Computed values

[r²SCAN] B4Ba5F2O10 (C2/c): shear modulus = 26 GPa, Young's modulus = 69 GPa
[r²SCAN] Li3MgCu2GaSi (P-4m2), spin-orbit: if heavy: phonon-limited resistivity at 300 K along the best direction in r2SCAN, with any correction for spin-orbit coupling = 7.46 μΩ cm, ratio of the highest to the lowest resistivity by direction in r2SCAN, with any correction for spin-orbit coupling = 1.19, phonon-limited resistivity at 77 K by Ziman's formula in r2SCAN, with any correction for spin-orbit coupling = 1.00 μΩ cm, rise of the phonon-limited resistivity with temperature at 300 K in r2SCAN, with any correction for spin-orbit coupling = 0.389 % per K, Drude lifetime of the electrons at 300 K in r2SCAN, with any correction for spin-orbit coupling = 16.1 fs, plasma energy in r2SCAN, with any correction for spin-orbit coupling = 6.20 eV
[ensemble Monte Carlo (on r2SCAN's valleys corrected by HSE06, with an input set by hand)] LiBeP (P63mc), bands: hse06, direction: fastest, kelvin: 300, field: 100, length: 50, deformation: 0.5 (remark: with an input chosen by hand): maximum drift velocity of electrons = 1.55 10⁷ cm/s, field at which electrons reach 90% of their maximum velocity = 140 kV/cm, fall of the electrons' velocity between the field of its maximum and twice that field = 16 %, drift velocity of electrons at 100 kV/cm = 1.25 10⁷ cm/s, mean energy of electrons at 100 kV/cm = 0.074 eV, mean velocity of electrons over their first 50 nm at 100 kV/cm = 1.20 10⁷ cm/s
[r²SCAN] AlB2CrO6(20-1) surface (C2/m) (remark: may be polar): surface energy = 1.99 J/m2
[Boltzmann equation in PET-MAD, on a structure that the potential relaxed and DFT didn't] NaGaSn3 (Pnma), temperature: 300: mean lattice thermal conductivity at 300 K by the Boltzmann equation in a learned potential = 1.49 W/(m K), lattice thermal conductivity in its best direction at 300 K by the Boltzmann equation in a learned potential = 1.81 W/(m K), lattice thermal conductivity in its worst direction at 300 K by the Boltzmann equation in a learned potential = 1.16 W/(m K), ratio of the best direction's lattice thermal conductivity to the worst's at 300 K by the Boltzmann equation in a learned potential = 1.57, mean lattice thermal conductivity with one isotope of each element at 300 K by the Boltzmann equation in a learned potential = 1.50 W/(m K), mean width of the phonons, as a share of their frequency, at 300 K by the Boltzmann equation in a learned potential = 3.75 %
[r²SCAN] Ba3GeO (Pnma) (remark: without LO-TO splitting): highest zone-center phonon = 297 cm-1
[rev-vdW-DF2] As2S2Sc (R-3m): magnetic moment = 0.00 μB/atom
[AMSET without the carriers' screening of phonons (r2SCAN's bands fitted to HSE06's, with spin-orbit coupling)] Pb2P2Se6 (R-3), temperature: 600, bands: hse06, carriers: holes, doping: 19: mobility of holes at 600 K by AMSET = 5 cm²/(V s), mobility of holes at 600 K by AMSET along the second-best axis = 6 cm²/(V s), share of polar phonons in the pure crystal's scattering of holes at 600 K = 93 %, rate at which polar phonons scatter holes in the pure crystal at 600 K = 381.5 per ps, mobility with 10¹⁹ holes per cm³ at 600 K by AMSET = 4 cm²/(V s), conductivity with 10¹⁹ holes per cm³ at 600 K by AMSET = 7 S/cm